Computed values

crystal, symmetry, system, theory, remark, result
diamond cubic Si, Fd-3m, "Au on Si's site next to interstitial C, charge -2, spin 1/2, about Cs symmetry, nucleus: Si with 1 C at 1.82 Å, 3 Si at 2.34 to 2.49 Å and 1 Au at 2.52 Å, 1.82 Å from the atom with the most spin", PBEsol on HSE06 geometries, another electronic state than HSE06's, net spin on the atom (in its Voronoi cell) 0.011 electrons
"Hf0.5Zr0.5O2:La (Pca2₁, 6.25% cation-site substitution, 1.56% of O sites vacant for charge balance)", -, "(001) film at +2% biaxial strain, one quasi-random Hf15Zr15La2O63 cell", DFT (LDA), not checked against measurements, lattice constant a 5.330 Å; lattice constant b 5.123 Å; lattice constant c 4.992 Å
"polar orthorhombic (Pca21) ZrO2 with La on 6.25% of the cation sites, compensating vacancies on 1.56% of the O sites and uncompensated vacancies on 3.12% of the O sites", -, "stress-free, one quasi-random Zr30La2O61 cell, single domain, axis 1 the long one and 3 along the polarization as counted from fluorite", r2SCAN+rVV10, "not checked against measurements; the gap is narrow, which makes responses unsure", elastic constant C44 82 GPa; elastic constant C55 76 GPa; elastic constant C66 106 GPa
layer of SiH3 adsorbed on the silicon-terminated (021) face of ZrSi2 (indexed with c < a < b), -, 0.92 nm² cell, rev-vdW-DF2, -, work function (7.6 per nm²) 4.16 eV; mean Bader charge per adsorbate (7.6 per nm²) -0.22 e
amorphous InGaZnO4 (cooled at 3 K/ps), -, "O atom (bonded to 1 In and 2 Zn at 1.90 to 2.09 Å), defect-free, quenched sample 7", LAK on r2SCAN geometries, "such values missed their lab check; a learned potential made the glass; the sign means little, as η is near 1", quadrupole coupling C_Q of ¹⁷O 4.07 MHz
benzene adsorbed on amorphous SiO2 with 2.1 OSiMe3 and 2.1 OH per nm², -, "coverage 0.69 per nm², intact", r2SCAN+rVV10, "one small patch, and a learned potential made the glass; the surface is metastable, as it has a lower form", deformation energy of the surface 0.15 eV; deformation energy of the adsorbate 0.00 eV; interaction energy of the deformed adsorbate and surface -0.60 eV; nonlocal dispersion term of the adsorption energy -0.32 eV
NiAl, Pm-3m, "free-standing 1.82 nm thick (110) film, 9 atomic layers, with 8.6 F atoms/nm² adsorbed in an ordered layer on the top face, 300 K, current along [001]", RPBE on rescaled r2SCAN geometries, not checked against measurements, ballistic conductance per width (Fermi level shifted by -0.2 eV) 18.9 G₀/nm; ballistic conductance per width (Fermi level shifted by -0.1 eV) 20.3 G₀/nm; ballistic conductance per width (Fermi level shifted by +0.1 eV) 20.5 G₀/nm; ballistic conductance per width (Fermi level shifted by +0.2 eV) 19.8 G₀/nm
TiS, "P-6m2, No. 187", r2SCAN structure, r2SCAN + Boltzmann transport with a constant relaxation time, this method missed its lab check on Hall coefficients for a constant mean free path; a component's sign depends on the scattering that is assumed, ordinary weak-field Hall coefficient at 295 K (negative if electron-like) (field along a) 120 ×10⁻¹⁰ m³/C; ordinary weak-field Hall coefficient at 295 K (negative if electron-like) (field along c) 67.4 ×10⁻¹⁰ m³/C; ordinary weak-field Hall coefficient at 295 K (negative if electron-like) (averaged over directions) 103 ×10⁻¹⁰ m³/C
LuOs2Si2, I4/mmm, r2SCAN structure, hybrid DFT (HSE06), -, mean Fermi velocity 5.90 ×10⁵ m/s
(0001)-oriented LaF3 surface, -, "reaction La* + 3 F* + 3 Sn(acac)2(g) → La vacancy + La(acac)3(g) + 3 SnF(acac)(g) at a top La atom (originally bonded to 9 F), 1.33 nm² cell", HSE06-D3(BJ)//r2SCAN+rVV10, r2SCAN+rVV10 missed its lab check on which materials etch, overall reaction energy per atom removed 4.37 eV
gaseous HfCl3(NC4H8)⁻, -, "doublet, anion of: trichloro(pyrrolidino)hafnium", ωB97X-D3(BJ), -, zero-point energy 3.309 eV
hydroxylated anatase TiO2(001) (4.7 terminal OH nm⁻²) after exchange of 4.7 OH nm⁻² for F, -, "reaction OH(surface) + 1/2 F2(g) → F(surface) + 1/2 O2(g) + 1/2 H2(g), 1.28 nm² cell", HSE06//r2SCAN+rVV10, not checked against measurements, mean reaction energy (from zero up to this coverage) -0.65 eV
GaN, -, "N vacancy, charge +3, no free-carrier scattering, 1e20 defects/cm³", PBEsol (partly with r2SCAN force constants) + T-matrix and Boltzmann transport, the same calculation in r2SCAN missed its lab check on dopants that give free carriers; the defect's scattering is probably a little low; a lower structure may have been missed; this charge state may not be the stable one, lattice thermal conductivity at 300 K (perpendicular to c) 91.5 W/(m K); lattice thermal conductivity at 300 K (along c) 87.7 W/(m K)
SiFCH3 adsorbed on Si-terminated Mo3Si(110), -, -, optB88-vdW//rev-vdW-DF2, the same calculation in rev-vdW-DF2 missed its lab check, "formation energy (against CH4(g), SiH4(g), HF(g) and H2(g)) -1.69 eV"
(01-12)-oriented InF3 surface, -, "reaction In* + F* + Zn(C2H5)2(g) → In(C2H5)* + ZnF(C2H5)(g) at a top In atom (originally bonded to 6 F), 1.17 nm² cell", RPBE//r2SCAN+rVV10, not checked against measurements; a state may be metastable, reaction energy of the ligand's uptake 0.36 eV
InAl7N8, "Cm, No. 8", "Co(Al), an ordered alloy, on the 4b site with 4 N neighbours at a mean 1.89 Å", hybrid DFT (HSE06), -, "distance from the Co atom to its nearest neighbour, N (charge +1) 1.86 Å; displacement of the Co atom from the lattice site (charge +1) 0.01 Å; distance from the Co atom to its nearest neighbour, N (charge 0) 1.91 Å; displacement of the Co atom from the lattice site (charge 0) 0.02 Å; distance from the Co atom to its nearest neighbour, N (charge -1) 1.99 Å; displacement of the Co atom from the lattice site (charge -1) 0.02 Å"
AlH2(N(CH3)2) adsorbed at the Al-terminated (110) face of Al3Ti, -, -, detailed balance with unit sticking on r2SCAN+rVV10//rev-vdW-DF2, "the same calculation in rev-vdW-DF2 missed its lab check on binding energies; some starts fell apart, so it may be short-lived", log10 of the desorption rate constant in s⁻¹ (200 °C) -8.1; log10 of the desorption rate constant in s⁻¹ (300 °C) -3.6; log10 of the desorption rate constant in s⁻¹ (400 °C) -0.4
unimolecular decomposition of SOF2(g) to SOF(g) and F(g), -, -, ωB97M-V//ωB97X-D3(BJ), not checked against measurements, bond dissociation energy at 0 K 4.01 eV
isolated neutral Na–Hg atom pair, -, lowest electronic state found, scalar-relativistic r2SCAN, -, highest occupied orbital energy (0.6 Å apart) -6.00 eV; highest occupied orbital energy (0.7 Å apart) -4.73 eV; highest occupied orbital energy (0.8 Å apart) -4.21 eV; highest occupied orbital energy (0.9 Å apart) -4.25 eV; highest occupied orbital energy (1 Å apart) -4.17 eV; highest occupied orbital energy (1.1 Å apart) -3.90 eV
"slab model of the monoclinic Hf0.5Zr0.5O2 (110) surface (P21/c, free-standing, 12 cation layers)", -, "Hf and Zr in alternate planes, bare", r2SCAN+rVV10, the same calculation in HSE06 missed its lab check; the k-mesh can miss a band edge, "ionisation energy (from the bulk band edge, face with the higher vacuum level) 6.22 eV; ionisation energy (from the bulk band edge, face with the lower vacuum level) 6.11 eV"
"F atom transfer from adsorbed CH3F to the Si-terminated NbSi2(10-12) surface, leaving CH3*", -, -, RPBE//rev-vdW-DF2, "a structure isn't fully relaxed; the reactant is unbound in this method, so this means little", activation barrier from the adsorbed reactant 0.80 eV
In2O3 with an amorphous structure, -, "In atom (neighbours O at 2.12, 2.15, 2.17, 2.17, 2.18 and 2.20 Å; nearest metal In at 3.15 Å; 2.85 Å from the defect) at interstitial H (charge +1; as a hydroxyl; nearest metals In at 2.5 Å, In at 2.6 Å, In at 2.7 Å, In at 2.7 Å and In at 2.7 Å)", HSE06 on r2SCAN geometries, "such values missed their lab check, which had only other elements; a learned potential made the glass", quadrupole coupling C_Q of ¹¹⁵In -110 MHz; field-gradient asymmetry η 0.44
gas-phase dissociative ionization e⁻ + Si(OMe)3(StBu) → Si(OMe)2(StBu) + OCH3⁺ (rearranged) + 2 e⁻, -, -, B2GP-PLYP-D3(BJ)//ωB97X-D3(BJ), not checked against measurements, thermochemical threshold energy at 0 K 12.33 eV
second TS of HF-promoted hydrolytic Si–N bond scission in aqueous Si(OH)3-N(SiH3)2 (a molecular model of silicon nitride), -, "3 further explicit waters, etchant at 1 mol/L, associative path; at this point: Si-N breaks and H transfer", ωB97M-V/SMD//B3LYP-D4, -, Si-N Wiberg bond order (bond to the leaving group) 0.22; intrinsic atomic orbital charge on the central Si 1.88 e; intrinsic atomic orbital charge on the leaving N -1.13 e